DFT results

α-Ga2O3:Al (R-3c) with Al_Ga on 6.25% of Ga sites, 2.6×10²¹ cm⁻³, neutral dopants in a periodic supercell, undoped r2SCAN lattice parameters, without SOC by r²SCAN (remark: not checked against measurements) => shift of the valence band maximum on doping, referenced to the host atomic cores 0.016 eV, Bloch character retained by the valence band edge 98 %, Al share of the VB edge 0.1 %, CBM shift upon doping, with host-core alignment 0.083 eV, unfolded spectral weight of the conduction band minimum 99 %, Al-projected weight of the conduction-band edge 1.4 %
cubic SrTiO3 (Pm-3m) with Ce on 3.7% of the Ti sites (6.2×10²⁰ cm⁻³), periodic array of neutral dopants, at the undoped r2SCAN lattice, no spin-orbit coupling by r²SCAN (remark: not checked against measurements; forms that distort the whole host were lower) => shift of the valence band maximum on doping, referenced to the host atomic cores -0.026 eV, Bloch character retained by the valence band edge 99 %, Ce share of the VB edge 0.0 %, CBM shift upon doping, with host-core alignment 0.026 eV, unfolded spectral weight of the conduction band minimum 83 %, Ce-projected weight of the conduction-band edge 0.1 %
Ti_Sn-doped Zn2SnO4 (P4122) at 6.25% Sn-site occupancy, 7.7×10²⁰ cm⁻³, neutral dopants in a periodic supercell, undoped r2SCAN lattice parameters, without SOC by TASK on r2SCAN geometries (remark: not checked against measurements) => shift of the valence band maximum on doping, referenced to the host atomic cores -0.003 eV, Bloch character retained by the valence band edge 99 %, Ti share of the VB edge 0.1 %, CBM shift upon doping, with host-core alignment 0.081 eV, unfolded spectral weight of the conduction band minimum 98 %, Ti-projected weight of the conduction-band edge 0.4 %
2H-MoSe2 (space group P63/mmc) with Re replacing 4.17% of the Mo atoms (6.7×10²⁰ cm⁻³), non-SOC calculation, bulk layered phase, ordered array of charge-neutral dopants, undoped lattice constants from r2SCAN+rVV10 by LAK on r2SCAN+rVV10 geometries (remark: not checked against measurements) => shift of the valence band maximum on doping, referenced to the host atomic cores -0.037 eV, Bloch character retained by the valence band edge 98 %, Re share of the VB edge 2.2 %, valence band edge spin splitting (minority minus majority) 0.036 eV, CBM shift upon doping, with host-core alignment -0.041 eV, unfolded spectral weight of the conduction band minimum 92 %
antimony-doped diamond (Fd-3m, 3.12% of C sites substituted, 5.5×10²¹ cm⁻³), neutral dopants in a periodic supercell, undoped r2SCAN lattice parameters, without SOC by LAK on r2SCAN geometries (remark: not checked against measurements) => shift of the valence band maximum on doping, referenced to the host atomic cores 0.307 eV, Bloch character retained by the valence band edge 80 %, Sb share of the VB edge 14 %, CBM shift upon doping, with host-core alignment -0.303 eV, unfolded spectral weight of the conduction band minimum 90 %, Sb-projected weight of the conduction-band edge 19 %
BAs (F-43m) at 6.25% Mg occupancy of the B site (2.3×10²¹ Mg atoms per cm³), neutral dopants in a periodic supercell, undoped r2SCAN lattice parameters, without SOC by LAK on r2SCAN geometries (remark: not checked against measurements) => shift of the valence band maximum on doping, referenced to the host atomic cores 0.434 eV, Bloch character retained by the valence band edge 76 %, Mg share of the VB edge 2.8 %, CBM shift upon doping, with host-core alignment 0.150 eV, unfolded spectral weight of the conduction band minimum 91 %, Mg-projected weight of the conduction-band edge 1.5 %
GaSb (F-43m) at 6.25% Cd occupancy of the Ga site (1.1×10²¹ Cd atoms per cm³), periodic doping, neutral charge state, lattice vectors held at pristine r2SCAN+rVV10 values, SOC off by LAK on r2SCAN geometries (remark: not checked against measurements) => shift of the valence band maximum on doping, referenced to the host atomic cores 0.165 eV, Bloch character retained by the valence band edge 95 %, Cd share of the VB edge 3.0 %, CBM shift upon doping, with host-core alignment 0.117 eV, unfolded spectral weight of the conduction band minimum 89 %, Cd-projected weight of the conduction-band edge 0.7 %
α-Ga2O3:Ti (R-3c) with Ti_Ga on 3.12% of Ga sites, 1.3×10²¹ cm⁻³, q = 0 dopants in a periodic supercell, undoped-host r2SCAN lattice parameters, 1 site symmetry, scalar-relativistic by LAK on r2SCAN geometries (remark: not checked against measurements; another form is close in energy, and other methods may prefer it) => shift of the valence band maximum on doping, referenced to the host atomic cores -0.018 eV, Bloch character retained by the valence band edge 97 %, Ti share of the VB edge 0.1 %, valence band edge spin splitting (minority minus majority) 0.003 eV, CBM shift upon doping, with host-core alignment 0.102 eV, unfolded spectral weight of the conduction band minimum 97 %